DFT results

Calculations on a supported Co_4 cluster on the θ-TaN(0001) surface with a complete NH layer in the next N positions (lowest-energy structure found, unreacted with the surface) with GGA-PBEsol (remark: the same calculation in r2SCAN+rVV10 missed its lab check; an idealized termination) yield a binding energy per atom against isolated adatoms (positive if bound) of 0.34 eV, an energy to detach one atom as an isolated adatom of -0.75 eV, an energy per atom relative to the bulk metal of 1.88 eV and a binding energy per atom against free atoms (positive if bound) of 3.95 eV. Calculations on a cluster of 6 Cu atoms on Si(100)-(2×1) whose dimers each bear one NH2 group and one H atom, with the NH2 groups confined to one side of the row (lowest-energy structure found, unreacted with the surface) with r2SCAN+rVV10 (remark: this method missed its lab check; an atom lies within the surface; includes the cost of raising sunken adatoms to the surface; a larger cell may hold a lower, longer shape; rests on an intact structure that is metastable against reacting with the surface) yield a binding energy per atom against isolated adatoms (positive if bound) of 0.73 eV. Calculations on the TiN(100)-supported Sb_3 cluster (bare support) (lowest-energy structure found, unreacted with the surface) with GGA-PBEsol (remark: the same calculation in r2SCAN+rVV10 missed its lab check) yield a binding energy per atom against isolated adatoms (positive if bound) of 0.14 eV, an energy to detach one atom as an isolated adatom of 0.71 eV and a binding energy per atom against free atoms (positive if bound) of 2.94 eV. With r2SCAN+rVV10, we obtain for Cu_5/SiO2(101) (α-cristobalite, 4.9 Si-CH3 nm⁻²) (lowest-energy structure found, unreacted with the surface) (remark: this method missed its lab check) a binding energy per atom against isolated adatoms (positive if bound) of 1.63 eV, an energy to detach one atom as an isolated adatom of 1.94 eV, an energy per atom relative to the bulk metal of 2.02 eV, a binding energy per atom against free atoms (positive if bound) of 2.12 eV and an energy to split into adsorbed clusters of 3 and 2 atoms of 2.08 eV. With GGA-PBEsol, we obtain for adsorbed Mn cluster of size n = 4 on Cu(111) (lowest-energy structure found, unreacted with the surface) (remark: the same calculation in r2SCAN+rVV10 missed its lab check) a binding energy per atom against isolated adatoms (positive if bound) of 0.33 eV, an energy to detach one atom as an isolated adatom of 0.56 eV, a binding energy per atom against free atoms (positive if bound) of 3.18 eV and an energy to split into adsorbed clusters of 2 and 2 atoms of 1.09 eV. With r2SCAN+rVV10, we obtain for a 5-atom Au cluster on the hydroxylated α-Al2O3(0001) surface (bridging OH density 15.3 nm⁻²) (lowest-energy structure found, unreacted with the surface) (remark: this method missed its lab check; a larger cell may hold a lower, longer shape) a binding energy per atom against isolated adatoms (positive if bound) of 1.26 eV, an energy to detach one atom as an isolated adatom of 1.08 eV, an energy per atom relative to the bulk metal of 1.54 eV, a binding energy per atom against free atoms (positive if bound) of 2.28 eV and an energy to split into adsorbed clusters of 3 and 2 atoms of 1.23 eV. Calculations on a 2-atom Mo cluster on hydroxylated monoclinic HfO2(-111), with 2.3 terminal OH and 2.3 bridging OH per nm² (lowest-energy structure found, unreacted with the surface) with r2SCAN+rVV10 (remark: this method missed its lab check) yield a binding energy per atom against isolated adatoms (positive if bound) of 1.20 eV, an energy to detach one atom as an isolated adatom of 2.39 eV, an energy per atom relative to the bulk metal of 3.47 eV and a binding energy per atom against free atoms (positive if bound) of 2.52 eV. Calculations on adsorbed Pt cluster of size n = 4 on Ru(0001) (lowest-energy structure found, unreacted with the surface) with r2SCAN+rVV10 (remark: this method missed its lab check; a larger cell may hold a lower, longer shape) yield a binding energy per atom against isolated adatoms (positive if bound) of 0.28 eV, an energy to detach one atom as an isolated adatom of 0.26 eV, an energy per atom relative to the bulk metal of 0.25 eV, a binding energy per atom against free atoms (positive if bound) of 5.86 eV and an energy to split into adsorbed clusters of 2 and 2 atoms of 0.62 eV.